HSE06 run on rhombohedral Al1 Lu2 O6 Y1 (space group R3̄, no. 148), lattice fixed to that of La₂YAlO₆ finished: calculated direct band gap = 5.321 eV
HSE06 run on rhombohedral Al2 P1 Sb1 (space group R3m, no. 160) finished: calculated direct band gap = 1.075 eV
GW (G₀W₀@r2SCAN) run on Na3SbTe3 (space group R3m) finished: calculated direct band gap = 1.599 eV
HSE06 run on monoclinic Cd2 Pb2 S1 Se1 Te2 (space group Pm, no. 6) finished: calculated direct band gap = 0.815 eV